{"formula": "Al(CH2CHCH2)(CH3)2* on Al-terminated Ni2Al3(10-11)", "xc": "rev-vdW-DF2", "shortest bond from adsorbate Al to surface Al [Å]": 2.64, "shortest bond from adsorbate C to surface Al [Å]": 2.04, "longest Al-C bond length within the adsorbate [Å]": 2.25, "C-C bond length within the adsorbate [Å]": 1.55, "Al-H bond length within the adsorbate [Å]": 2.01}